Calculated properties

Within SG4, AgAu in Pm-3m (1 + 1 superlattice) is found to have an average DOS within approximately ±0.4 eV of the Fermi level of 0.282 states/eV per atom.
SiTaTi in P4/nbm (2 + 2 superlattice) was studied in r2SCAN, where its average DOS within approximately ±0.4 eV of the Fermi level equals 0.547 states/eV per atom.
Ba4GaHg3 in Pmm2 was studied in PBEsol, where its average DOS within approximately ±0.4 eV of the Fermi level equals 0.858 states/eV per atom.
Within WC, CoFeMoPt in P4/nmm (1 + 1 superlattice) is found to have an average DOS within approximately ±0.4 eV of the Fermi level of 0.924 states/eV per atom, a spin polarization P close to the Fermi level of -16.62 % and a maximum local spin moment of 2.702 Bohr magnetons.
TaW3 in Immm was studied in v2-sregTM, where its average DOS within approximately ±0.4 eV of the Fermi level equals 0.405 states/eV per atom.
Within HSE06, MnAsTe2 in R-3m (1 + 1 superlattice) is found to have an average DOS within approximately ±0.4 eV of the Fermi level of 0.515 states/eV per atom, a spin polarization P close to the Fermi level of -28.11 % and a maximum local spin moment of 4.370 Bohr magnetons.
SSe3TiZr in Pm was studied in LDA, where its average DOS within approximately ±0.4 eV of the Fermi level equals 0.280 states/eV per atom.
GeIr2NbSiTi in P-6m2 (2 + 2 superlattice) was studied in MS-PBEl (remark: doubtful: the cell's symmetry or starting geometry may have kept it from a lower structure), where its average DOS within approximately ±0.4 eV of the Fermi level equals 0.502 states/eV per atom.
Within r2SCAN, ordered Mo0.5W0.5B2 in R3m (1 + 1 superlattice) is found to have an average DOS within approximately ±0.4 eV of the Fermi level of 0.276 states/eV per atom.
SrRhO in P42/mmc was studied in LAK, where its average DOS within approximately ±0.4 eV of the Fermi level equals 0.667 states/eV per atom.
Au4LaSn4Sr in P4/nmm (2 + 2 superlattice) was studied in r2SCAN, where its average DOS within approximately ±0.4 eV of the Fermi level equals 0.378 states/eV per atom.
LaNRh2Si2 in I4/mmm was studied in PBEsol, where its average DOS within approximately ±0.4 eV of the Fermi level equals 0.407 states/eV per atom.
Within HSE06, CrN4WZn2 in P3m1 (2 + 2 superlattice) is found to have an average DOS within approximately ±0.4 eV of the Fermi level of 0.037 states/eV per atom.
Within vdW-DF-cx, PdPtScZn in I-4m2 is found to have an average DOS within approximately ±0.4 eV of the Fermi level of 0.411 states/eV per atom.
TiSeS in Imma (1 + 1 superlattice) was studied in BLYP, where its average DOS within approximately ±0.4 eV of the Fermi level equals 0.261 states/eV per atom.
Within SCAN, NbO6RuSr2 in Fm-3m is found to have an average DOS within approximately ±0.4 eV of the Fermi level of 0.410 states/eV per atom and a maximum local spin moment of 0.000 Bohr magnetons.